First-principles data

r2SCAN+rVV10 run on slab model of the tetragonal Hf0.5Zr0.5O2 (001) surface (P42/nmc, free-standing, 6 cation layers), 3.6 × 3.6 × 5.2 Å cell setting, Hf/Zr ordered in alternate layers, substitutional NH on 2 O site(s) per 26 Å² of each surface (remark: not checked against measurements; it may have no barrier to the lower form; only metastable) finished: average bond length in cation layer 1 from the surface (averaged over both surfaces) = 2.100 Å, average bond length in cation layer 2 from the surface (averaged over both surfaces) = 2.131 Å, average bond length in cation layer 3 from the surface (averaged over both surfaces) = 2.140 Å